Simulation summary

1. Al₄Co₂MnZn in R-3m, #166: r²SCAN formation energy -0.26 eV per atom
2. low-pressure BMg₃N₃: r²SCAN formation energy -1.04 eV per atom
3. AuInHfO5 in P21/c: r²SCAN formation energy -2.02 eV per atom
4. Hf₃Na₄RbTe₁₄Ti₄ in P-3m1, #164: r²SCAN formation energy -0.99 eV per atom
5. As₂LiSn₂ in R-3m, #166: rev-vdW-DF2 formation energy -0.28 eV per atom
6. CGaN₃Zn in P-42₁m, #113: r²SCAN+rVV10 formation energy -0.30 eV per atom
7. AgMoO₅Sc in Cccm, #66: r²SCAN formation energy -2.28 eV per atom
8. Sr3Tm2Si5 in P21/m: r²SCAN formation energy -0.61 eV per atom
9. B₂O₆SrZr in R-3c, #167: r²SCAN formation energy -3.17 eV per atom
10. AlCu₃O₆ in Pmma, #51: r²SCAN formation energy -1.22 eV per atom
11. Cu2RuO5 in P-1: r²SCAN formation energy -0.81 eV per atom
12. CaGeMn₂N₄ in P3₁21, #152: r²SCAN formation energy -0.55 eV per atom